r2SCAN on rescaled PBEsol geometries predicts that cleavage through a sheet of interstitial O in the (0001) plane of Co (P63/mmc) (4.78 O per nm² or 1 per 4 primitive cells of the plane, neutral cell, cut between atomic planes 1.98 Å apart) (remark: not checked against measurements) has a change in rigid work of separation per O atom relative to the pure crystal of -2.22 eV, a maximum traction under rigid separation (estimated at the PBEsol peak-traction opening) of 24.0 GPa and a relative change in cohesive strength vs. the pure crystal (estimated at the separation where the PBEsol traction peaks) of -30.9 %.

r2SCAN on HSE06 geometries gives the C–vacancy complex (C_O–V_O) in HfO2 (hafnium(IV) oxide) (Pca21) (charge +3, spin 1/2, on the O site with 3 Hf at a mean 2.10 Å and the O site with 4 Hf at a mean 2.18 Å, about C1 symmetry, nucleus: O with 1 C at 1.40 Å and 3 Hf at 2.07 to 2.61 Å, 1.4 Å from the atom with the most spin) (remark: the electron may be partly the host's own) an oxygen-17 quadrupole coupling constant (QCC) of -7.10 MHz and a net unpaired spin inside the atomic Voronoi polyhedron of 0.103 electrons.